First-principles data

crystal  system  functional  remark  result
clean W(110) single-crystal surface  ordered monolayer of the amine C10H6F17N (R-NH2 → RNH2*, R = 1H,1H,2H,2H-perfluorodecyl), grafting density 3.54 molecules/nm², 1 per simulation cell  rev-vdW-DF2  this kind of calculation missed its lab check; such tilts were far too large  tilt of the tails from the surface normal 26 degrees
Si(100)-(2×1):H with one H bonded to each Si of every dimer  band of the symmetric Si-C stretch of CH3 bonded to Si (one mode per cell) at the reacting site after the step Si-H* + SiMe3(NMe2) → Si-SiMe3* + HNMe2, slab model with a cell area of 1.2 nm²  r²SCAN+rVV10  the product may have lower forms  mean length of the stretching bonds 1.874 Å; Cartesian force constant between the bond's two atoms (along the bond) 14.1 eV/Å²; share of the named motion in the band 80 %
clean (0001) facet of Ru  pentakis(dimethylamido)tantalum adsorbed on a full inhibitor layer of acetic acid (bound by AcOH → C2H3O2* + ½ H2; 7.6 per nm²), less one molecule per cell,, 1.57 nm² periodic slab model  rev-vdW-DF2//r²SCAN+rVV10  not checked against measurements  molecular adsorption energy (negative if bound) -0.52 eV
gas-phase dissociative electron attachment e⁻ + InHMe2 → InMe2 + H⁻  -  PBE0-D3(BJ)//ωB97X-D3(BJ)  not checked against measurements  thermochemical threshold energy at 0 K 2.30 eV
molecule of O2 occupying an interstice of the amorphous Ga2O3 network  site: beside a void, form at q = 0: triplet O2, metal bonds: none on either O  HSE06 (relaxed in HSE06)  a learned potential made the glass; not checked against measurements, and a related check on crystals missed; one site in one model  transition level below conduction band (0/-2) 1.06 eV; transition level below conduction band (0/-1) 1.10 eV; transition level below conduction band (-1/-2) 1.03 eV
amorphous SiO2 surface bearing 4.1 OH groups per nm²  reaction WF6 → WF5* + F* (opening one of the surface's Si-O bonds), 1.45 nm² periodic slab model  r²SCAN+rVV10  not checked against measurements; one patch of a glass that a learned potential made; the slab has a lower form  reaction energy (from the separated reactants to the adsorbed products) -1.06 eV
POF3 adsorbed on Co(0001)  -  optB88-vdW//rev-vdW-DF2  the same calculation in rev-vdW-DF2 missed its lab check; some starts fell apart, so it may be short-lived  adsorption energy (negative if bound) -0.40 eV; formation energy (against H2O(g), PH3(g), HF(g) and H2(g)) -2.32 eV
clean (110) facet of Mo  H2 adsorbed, 1.12 nm² periodic slab model  r²SCAN+rVV10  -  change in the cell's dipole moment on adsorption (positive if its positive end points outward) 0.07 e Å; change in work function on adsorption -0.13 eV; zero-point correction to the adsorption energy 0.08 eV; harmonic entropy of adsorption (250 °C, 1 bar) -106 J/(mol K)
gas-phase reaction e + WO2H → WO2 + H⁺ + 2e  -  CCSD(T)//ωB97X-D3(BJ)  not checked against measurements; some of this molecule's thresholds have a large triples correction  thermochemical threshold energy at 0 K 16.84 eV
Y on Mo's site beside a vacancy of S in free-standing monolayer 2H-MoS2  -  r²SCAN+rVV10  such values missed their lab check  transition level above valence band (+1/0) -0.09 eV; transition level below conduction band (+1/0) 1.85 eV; transition level relative to the vacuum level (+1/0) -6.25 eV; transition level above valence band (0/-1) 0.81 eV; transition level below conduction band (0/-1) 0.96 eV; transition level relative to the vacuum level (0/-1) -5.35 eV
a-InGaZnO4 (low density, 5.53 g/cc)  O atom (bonded to 1 In and 3 Zn; 3.02 Å from the defect) at interstitial H (charge -1; as H on metal; nearest metals Ga at 1.6 Å, In at 2.5 Å, In at 2.5 Å, Zn at 2.6 Å and Ga at 2.6 Å)  r2SCAN  not checked against measurements; a learned potential made the glass; usually not the lowest form at this charge; without the cell's charged background, about 0.2 eV higher per unit of positive charge; with the core hole its sign may differ  initial-state O 1s binding-energy shift (relative to its element's mean in the defect-free film) 0.54 eV; initial-state O 1s binding-energy shift (relative to the same atom without the defect) -0.02 eV
P-substituted 2H-WSe2 (P63/mmc, 1.56% of Se replaced, N_P = 5.0×10²⁰ cm⁻³)  neutral dopants periodically arranged in the layered bulk, cell fixed to the undoped r2SCAN+rVV10 one, spin-orbit interaction omitted  r²SCAN on r²SCAN+rVV10 geometries  not checked against measurements  number of free holes per dopant 1